r²SCAN predicts that delafossite copper gallium oxide (R-3m) has a cohesive energy of 4.61 eV per atom. r²SCAN predicts that tetragonal K2ZnSn2Se6 (P4/ncc) has a cohesive energy of 3.13 eV per atom. r²SCAN predicts that YAg2 (I4/mmm) has a cohesive energy of 3.61 eV per atom. RPA predicts that MgZn2-type ScFe2 (r2SCAN-optimized structure) has a cohesive energy of 4.32 eV per atom. r²SCAN predicts that orthorhombic IrGe (Pnma) has a cohesive energy of 5.84 eV per atom. r²SCAN predicts that L12 uranium trialuminide has a cohesive energy of 4.34 eV per atom. r²SCAN predicts that NbFeSb (F-43m) has a cohesive energy of 4.78 eV per atom. r2SCAN+rVV10 gives EuVO4 (I41/amd) a cohesive energy of 6.15 eV per atom. r2SCAN+rVV10 gives orthorhombic heptachromium tricarbide (Cr7C3) (Pnma) a cohesive energy of 4.90 eV per atom. As measured, Cr7C3 (trigonal, P31c) has a cohesive energy of 5.35 eV per atom (atomization energy from thermochemical data at 298 K). r²SCAN gives LuCo3B2 (P6/mmm) a cohesive energy of 5.56 eV per atom. r²SCAN predicts that B4C (Cm) has a cohesive energy of 6.60 eV per atom. As measured, B4C (R-3m) has a cohesive energy of 3020 kJ/mol. r²SCAN gives zero-dimensional perovskite tetracesium lead hexabromide a cohesive energy of 3.03 eV per atom. r²SCAN gives tetragonal lanthanum oxybromide (LaOBr) (P4/nmm) a cohesive energy of 6.00 eV per atom. r²SCAN gives CsCl-type cesium iodide a cohesive energy of 2.75 eV per atom. As measured, it has a cohesive energy of 2.7 eV per atom (from formation heats). r2SCAN+rVV10 gives tetragonal Zr2Ga (I4/mcm) a cohesive energy of 5.54 eV per atom. r²SCAN predicts that YbCl2 (Pbca) has a cohesive energy of 4.16 eV per atom.